With a tunnelling model on r2SCAN (VASP, relaxed), we obtain for S for Si in plane 2 (site 1, with 4 Si as neighbours) at a contact of amorphous Ti0.50Si0.50 on Si, sample 14 a log10 of the contact resistivity in Ω cm² of -9.27.
Calculations on the insertion of GeH(OH) into H3Si-SiH3 with r2SCAN (Psi4) yield an insertion barrier of 33.29 kJ/mol.
Calculations on the reaction in which GeH(NH₂) inserts into the bond between H₃Si and SiH₃ with r2SCAN (Psi4) yield an insertion barrier of 52.07 kJ/mol.
With hybrid DFT (HSE06), we obtain for Ge migration along the CH₂–Si⁴⁺–CH₂ path (each CH₂ replacing O) at the Si(110)/SiO₂ interface (model D, around site 6, Si–O–Si angles of 127° and 123°) a formation energy relative to the atom in crystalline Si of 4.91 eV, an energy change in the hop of -0.840 eV and a migration barrier of 0.34 eV.
With hybrid DFT (HSE06), we obtain for the Si⁰–Si²⁺–O diffusion pathway for boron in the +1 charge state at the interface between (110) silicon and SiO₂ (model A, entry 2: Si–Si = 2.34 Å, Si–O–Si = 128°) (remark: the structure didn't stay intact) an energy change in the hop of -1.24 eV.
With r2SCAN (VASP, four layers), we obtain for O on Cu/Cu/Co(0001) (ε = +3%) a O adsorption energy at 1/4 ML of -1.85 eV, a O adsorption energy from 1/4 to 1/2 ML of -0.42 eV and a O adsorption energy from 1/2 to 1 ML of 1.03 eV.
Calculations on oxygen on a monolayer of Tc on Ir on Re(0001) at +6% strain with HSE06 (our DFT code) yield a O adsorption energy at 1/4 ML of -3.91 eV and a change in work function at 1/4 ML of 0.18 eV.
Calculations on a Σ3(112) grain boundary in W with H in hole 3 and P for its tight atom with HSE06 (VASP, on a learned potential's structure, coarse mesh) yield a segregation energy per defect of -0.55 eV and a boundary energy of -0.51 J/m².
Calculations on the Si/amorphous Ti₀.₅₀Si₀.₅₀ interface (sample 7) with As in place of Si at site 1 of layer 2 (neighboring atoms: 1 Ti and 4 Si) with DFT (r2SCAN) yield a volume added by the dopant of 1.88 Å³, an energy left once the dopant is taken out of 0.00089 eV and a volume change left once the dopant is taken out, in size of 0.11 Å³.
Calculations on the Si₀.₅Ge₀.₅/amorphous Ti₀.₃₃(Si,Ge)0.67 interface (sample 4) with Al in place of Si at site 1 of layer 5 (neighboring atoms: 1 Ge and 3 Si) with a tunnelling model on HSE06+SOC yield a log10 of the contact resistivity in Ω cm² of -9.38.
With the mean of r2SCAN and BEEF-vdW, we obtain for adsorbed oxygen on a single-layer Pt skin on Au(111) a O adsorption energy at 1/4 ML of -1.51 eV, a O adsorption energy from 1/4 to 1/2 ML of -0.93 eV, a O adsorption energy from 1/2 to 1 ML of 0.37 eV, a change in work function at 1/4 ML of -0.08 eV, a upright O vibration at 1/4 ML of 386 cm⁻¹ and an energy of swapping the top two layers under oxygen of 0.39 eV/atom.
With the mean of r2SCAN and BEEF-vdW, we obtain for oxygen on Ni(111) at +4.8% strain a O adsorption energy at 1/4 ML of -2.58 eV, a upright O vibration at 1/4 ML of 443 cm⁻¹ and an energy of swapping the top two layers under oxygen of 0.00 eV/atom.
With HSE06+SOC, we obtain for a-Ti₀.₅₀Ge₀.₅₀/Ge contact sample #3 with Ge-site B in the film (site #5, neighbors 5 × Ti, 3 × Ge) a segregation energy from the bulk of 0.34 eV and a shift of the electron barrier of 0.027 eV.
Calculations on atomic oxygen on a -2% strained Au(111) surface with the mean of r2SCAN and BEEF-vdW yield a O adsorption energy at 1/4 ML of 0.10 eV, a change in work function at 1/4 ML of 0.82 eV and an energy of swapping the top two layers under oxygen of 0.00 eV/atom.
With r2SCAN (our DFT code, on VASP's structure, k points: 4), we obtain for P_i in the a-Zr₀.₅₀Si₀.₅₀ layer of a contact to Si (site 2, coordination 3 Zr + 3 Si, sample 2) a segregation energy from the bulk of -1.46 eV and a shift of the electron barrier of 0.219 eV.
With CCSD(T) at the basis limit, we obtain for the (HO)₃Si–OH molecular system a Si-O bond energy of 6.005 eV, a reaction energy with an F atom of -1.186 eV and a reaction energy with a CF radical of -2.212 eV.
With LDA (CP2K, on a learned potential's structure, grid ry: 600, mesh ang: 28, transmission mesh ang: 130), we obtain for a Σ19(331) grain boundary in Ir with Cl for its roomy atom a specific resistance of 0.781 fΩ m².
Calculations on oxygen adsorbed on a single atomic layer of iridium over palladium on copper (111) subjected to +4.2% strain with r2SCAN (VASP, free layers: 2, k points: 12, layers: 6) yield a O adsorption energy at 1/4 ML of -2.17 eV and a change in work function at 1/4 ML of 0.25 eV.
Calculations on an atom of gallium migrating along Si(0)–Si(II)–O at the model A (001) Si–SiO₂ interface (entry 32, 2.36 Å Si–Si bond, 142° Si–O–Si angle) with HSE06 (CP2K, on relaxed structures, spin orbit: False) yield an energy change in the hop of -1.47 eV.
With r2SCAN (CP2K, on a learned potential's structure, mesh ang: 28, transmission mesh ang: 130), we obtain for the (314̄0) ruthenium grain boundary containing a substitutional oxygen impurity at its compact site a specific resistance of 0.925 fΩ m².
With HSE06+SOC, we obtain for B for Si in plane 1 (site 2, with 3 Hf and 3 Si as neighbours) at a contact of amorphous Hf0.50Si0.50 on Si, sample 3 a segregation energy from the bulk of -1.35 eV and a shift of the electron barrier of -0.004 eV.
Calculations on oxygen on a monolayer of Al on Ru on Pd(111) with r2SCAN (our DFT code, four layers) yield a O adsorption energy from 1/2 to 1 ML of -5.24 eV.
With r2SCAN (VASP), we obtain for oxygen on a monolayer of Pd on Au(111), after 300 L of O2 at 600 K an adsorption energy of the last O atoms of -1.45 eV and a mean O adsorption energy of -1.47 eV.
With r2SCAN (our DFT code, on VASP's structure, k points: 4), we obtain for C for Ge in the film (site 1, with 5 Ti and 1 Ge as neighbours) at a contact of amorphous Ti0.50(Si,Ge)0.50 on Si0.5Ge0.5, sample 13 a segregation energy from the bulk of -0.85 eV and a shift of the electron barrier of 0.219 eV.
Calculations on O* on the Tc monolayer of Tc/Rh/Re(0001) with r2SCAN (VASP, free layers: 2, k points: 12, layers: 6, spin orbit: False) yield a O adsorption energy at 1/4 ML of -4.01 eV and a change in work function at 1/4 ML of -0.08 eV.
Calculations on P_Ge on the film side of the a-Ti₀.₆₂(Si,Ge)0.38/Si₀.₅Ge₀.₅ contact (sample 1, site 4, neighbors: 4 Ti + 1 Ge + 2 Si) with HSE06+SOC yield a segregation energy from the bulk of -1.48 eV and a shift of the electron barrier of 0.014 eV.
Calculations on adsorbed oxygen on a single-layer Al skin on Rh(111) with r2SCAN (VASP, four layers) yield a O adsorption energy at 1/4 ML of -4.89 eV and a change in work function at 1/4 ML of 0.24 eV.
With BEEF-vdW (VASP, free layers: 2, layers: 4), we obtain for O* on the Pd monolayer of Pd/Rh/Ru(0001) a O adsorption energy at 1/4 ML of -0.65 eV and a change in work function at 1/4 ML of 0.90 eV.
Calculations on Sn for Si in the film (site 22, with 8 Ti and 2 Si as neighbours) at a contact of amorphous Ti0.50Si0.50 on Si, wide sample 4 with r2SCAN (VASP, relaxed, k points: 3, spin orbit: False) yield a segregation energy from the bulk of 0.57 eV, a shift of the electron barrier of -0.007 eV and a volume added by the dopant of 5.34 Å³.
With the mean of r2SCAN and BEEF-vdW, we obtain for oxygen on Ag(111) at +0.5% strain a O adsorption energy at 1/4 ML of -0.38 eV, a O adsorption energy from 1/4 to 1/2 ML of 0.57 eV, a O adsorption energy from 1/2 to 1 ML of 1.58 eV, a change in work function at 1/4 ML of 1.19 eV, a upright O vibration at 1/4 ML of 359 cm⁻¹ and an energy of swapping the top two layers under oxygen of 0.00 eV/atom.
Calculations on the a-Ti₀.₅₀(Si,Ge)0.50/Si₀.₅Ge₀.₅ junction (sample 10) with one Ge atom of the amorphous film (site 11, next to 6 Ti and 2 Si) replaced by S with DFT (r2SCAN) yield a volume added by the dopant of -4.75 Å³, an energy left once the dopant is taken out of -0.0025 eV and a volume change left once the dopant is taken out, in size of 0.44 Å³.
With PET-MAD (a learned potential), we obtain for a (10-12) grain boundary in Ru with S for its roomy atom a segregation energy per defect of -0.2 eV, a boundary energy of 0.55 J/m² and an excess volume of 1.11 Å.